When the zirconium vanadium nitride Zr₃V₃N₄ (No. 155) is calculated with DFT (PBEsol), the calculated bandgap is 0.0 eV.
Experimentally, MgSnO3 (phase not stated) has an optical gap of 3.38 eV (film, direct allowed, spray-deposited from 1:1 Mg:Sn solution, annealed at 500 C, Tauc plot). We ran r2SCAN+D3(BJ) on MgSnO3 (P21/m) (on the lattice of MgGeO3) and found that its calculated bandgap is 2.1 eV.
When the yttrium chromium fluoride YCrF₆ (No. 148) (-1.5% isotropic strain within the (0001) plane) is calculated with PBE0, the calculated bandgap is 6.6 eV.
When the potassium strontium titanium oxide KSrTi₂O₆ (No. 123) is calculated with HSE06 hybrid DFT, the calculated bandgap is 0.0 eV.
In the lab, unstrained ZnS (zincblende, F-43m) shows a band gap of 3.54 eV (300 K, direct). We ran r2SCAN meta-GGA on cubic ZnS (+2% [001] uniaxial strain, lateral dimensions fixed) and found that its calculated bandgap is 2.6 eV.
We ran DFT (PBEsol) on the barium aluminum niobium oxide Ba₂AlNbO₆ (No. 225) (+3% [111] uniaxial strain, lateral dimensions fixed) and found that its calculated bandgap is 3.0 eV.
We ran HSE12s on HfIr intermetallic (No. 123) and found that its calculated bandgap is 0.0 eV.
When Sn₂AsS (No. 166) (uniaxial [11-20] strain of -2.4%) is calculated with HISS, the calculated bandgap is 0.0 eV.
When TaAgPtPd intermetallic (No. 119) (cell parameters taken from TaRhPtPd) is calculated with HISS, the calculated bandgap is 0.0 eV.
We ran PBEsol+DMFT on TiSi₃C₄ (No. 160) and found that its calculated bandgap is 1.2 eV.
We ran HSE06 hybrid DFT on Au₂In₂TeSe₃ (No. 1) and found that its calculated bandgap is 1.7 eV.
We ran DFT-LDA on Ca3InN (Pm-3m) and found that its calculated bandgap is 0.0 eV.
When InAl₃P₂Sb₂ (No. 160) is calculated with DFT (PBEsol), the calculated bandgap is 0.4 eV.
When BeZn₃Se₃Te (No. 160) is calculated with HSE06 hybrid DFT, the calculated bandgap is 1.7 eV.
We ran HSE06 hybrid DFT on Ag2PbCdCl6 (R3) and found that its calculated bandgap is 4.0 eV.
When TiRhCu2Al8 (P422) is calculated with PBEsol+SOC, the calculated bandgap is 0.0 eV.
When the aluminum tin selenide Al₂SnSe (No. 122) (+3% isotropic strain within the (110) plane) is calculated with HSE06 hybrid DFT, the calculated bandgap is 1.2 eV.
When YNi₃ZnAl intermetallic (No. 10) (cell parameters taken from CaNi₃ZnAl) is calculated with HSE06 hybrid DFT, the calculated bandgap is 0.0 eV.
When Pb₂SnSTe₂ (No. 156) (+1.6% isotropic strain within the (0001) plane) is calculated with r2SCAN+rVV10, the calculated bandgap is 0.4 eV.
When the rubidium lithium zinc selenide RbLiZnSe₂ (No. 119) is calculated with HSE06 hybrid DFT, the calculated bandgap is 2.9 eV.
When the gold tin sulfide Au₂SnS₃ (No. 9) is calculated with HSE06 hybrid DFT, the calculated bandgap is 1.8 eV.
When BaSb2B2O7 (R32) is calculated with OFR2, the calculated bandgap is 2.7 eV.
We ran HSE06 hybrid DFT on NaLaO2 (R3m) and found that its calculated bandgap is 5.0 eV.
As measured, unstrained Ti2Rh (phase not stated) has a band gap of 0 eV (a metal, no gap). When Ti₂Rh intermetallic (No. 139) (-3% [001] uniaxial strain, lateral dimensions fixed) is calculated with mBEEF, the calculated bandgap is 0.0 eV.
We ran HSE12 on BaSrCrTaO₆ (No. 216) (under 8 GPa pressure) (remark: not the ground state) and found that its calculated bandgap is 4.3 eV.
When the strontium cadmium nitride SrCd₂N₂ (No. 164) is calculated with DFT-LDA, the calculated bandgap is 0.0 eV.
When the indium bismuth oxide InBiO₄ (No. 65) (+0.75% isotropic strain within the (001) plane) is calculated with HISS, the calculated bandgap is 2.1 eV.
We ran r2SCAN+D3(BJ) on Mg₂Zn₃SSe₄ (No. 160) and found that its calculated bandgap is 2.2 eV.
When the rubidium gold arsenide Rb₂AuAs (No. 63) (cell parameters taken from Cs₂AuAs) is calculated with evGW0@r2SCAN, the calculated bandgap is 1.7 eV.
We ran GW (G₀W₀@r2SCAN) on ZnHfN2 (P3m1) (at 15 GPa) and found that its calculated bandgap is 3.3 eV.
When Ti4Se5Te3 (P3m1) (on the lattice of Mo4Se5Te3) is calculated with HSE06 hybrid DFT, the calculated bandgap is 0.0 eV.
As measured, In (phase not stated) has a band gap of 0 eV (a metal, no gap). When bcc In is calculated with rSCAN, the calculated bandgap is 0.0 eV.